Calculated properties

According to DFT-PBEsol, hexagonal LaPt₄Zn (P-6m2) has a bulk modulus B of 179 GPa. According to TM, Li2SiF6 (P-31m) has a V/N of 8.9 Å³/atom. According to r2SCAN-L, monoclinic ordered Zr₀.₅Ti₀.₅Te₂ (P2/m) (under biaxial strain of +1.2% in the (100) plane) has a density of states within about 0.2 eV of the Fermi energy of 0.341 states/eV per atom. According to hybrid DFT (HSE06), cubic CoIr₇ (Fm-3m) (remark: without LO-TO splitting) has a highest-frequency Γ mode without LO–TO splitting of 224 cm-1.